Q: What does HSE06 hybrid DFT give for a defect pair of lithium incorporated on the aluminum sublattice and magnesium incorporated on the aluminum sublattice (LiAl–MgAl) in wurtzite AlN (most favourable atomic arrangement for each defect charge) (remark: the pair may not be bound; not checked against measurements)?
A: The transition level above the valence band top at a hydrostatic volume change of -1.5% (-1/-2) is 1.580 eV, the transition level above the valence band top at a hydrostatic volume change of +1.5% (-1/-2) is 1.594 eV, the transition level above the valence band top at -2% biaxial strain in the (001) plane (-1/-2) is 1.832 eV, the transition level above the valence band top at +2% biaxial strain in the (001) plane (-1/-2) is 1.357 eV, the transition level above the valence band top at -1% strain under uniaxial stress along [100] in the most favourable orientation (-1/-2) is 1.648 eV and the transition level above the valence band top at +1% strain under uniaxial stress along [100] in the most favourable orientation (-1/-2) is 1.563 eV.

Task: estimate the RPBE result for an isolated Pd adatom on the bare RuAl(110) surface (unreacted with the surface) (remark: the same calculation in r2SCAN+rVV10 missed its lab check).
Answer: binding energy against the free atom (positive if bound) 3.26 eV

Task: estimate the r2SCAN+rVV10 result for an isolated Bi adatom on clean β-Si3N4(0001) (unreacted with the surface) (remark: this method missed its lab check; the surface is metastable, as it has a lower form).
Answer: binding energy against the free atom (positive if bound) 2.83 eV

Task: estimate the rev-vdW-DF2 result for an ordered monolayer of the carboxylic acid C7HF5O2 (R-COOH → RCOO* + ½ H2, R = pentafluorophenyl) on pristine (110) face of NiAl (surface density 4.33 molecules per nm², 2 in each cell).
Answer: mean number of bonds to the surface 2 per molecule and mean bond length from the molecule's O to the surface's Al 1.90 Å

Q: What does ωB97M-V//r2SCAN+rVV10 give for EtSH adsorbed on hydroxylated α-Al2O3(1-102), with 4.1 terminal OH and 4.1 bridging OH per nm² (coverage 0.82 per nm², reacted: split into C2H5S (on Al) and H (on O), 1 S-H bond opened) (remark: not checked against measurements; other products may be lower)?
A: The reactive adsorption energy from the gas (negative if exothermic) is -1.15 eV.

Q: What does r2SCAN on HSE06 geometries give for a defect pair of aluminum incorporated on the boron sublattice and beryllium incorporated on the boron sublattice (AlB–BeB) in hexagonal BN (at the measured lattice, charge +1, spin 1, about C1 symmetry, nucleus: N with 1 B at 1.42 Å, 1 Be at 1.58 Å and 1 Al at 1.79 Å, with the most spin) (remark: in a test radical the isotropic part was over 25% off the all-electron value)?
A: The isotropic ¹⁴N hyperfine coupling a is 19.3 MHz and the axial ¹⁴N hyperfine coupling b (A∥ = a + 2b) is 16.6 MHz.

Q: What does r2SCAN meta-GGA give for a defect pair of lithium incorporated on the gallium sublattice and nitrogen incorporated on the oxygen sublattice (LiGa–NO) in beta-Ga2O3 (charge +1, at a 3-fold site of O and a 4-fold site of Ga, C1 symmetry, atom: the defect's N, with 1 O, 1 Ga and 1 Li as neighbours)?
A: The single-atom (Einstein) wavenumber (stiffest axis, with all other atoms held) is 994 cm-1, the single-atom (Einstein) wavenumber (middle axis, with all other atoms held) is 357 cm-1 and the single-atom (Einstein) wavenumber (softest axis, with all other atoms held) is 253 cm-1.

Task: estimate the DLPNO-CCSD(T)/CBS//B3LYP-D4 plus ωB97M-V/SMD solvation result for the aqueous reaction NH2OH + H14Si9 (SMILES [SiH2]1[SiH]2[SiH2][SiH]3[SiH2][SiH]1[SiH2][SiH]3[SiH2]2) → H15NOSi9 (SMILES NO[Si]12[SiH2][SiH]3[SiH2][SiH]([SiH2][SiH]1[SiH2]3)[SiH2]2) + H2 (1 molar in pure water, molecules treated as undissociated, explicit solvent omitted) (remark: checked against only a few measurements).
Answer: Gibbs energy of reaction at 25 °C -29.4 kJ/mol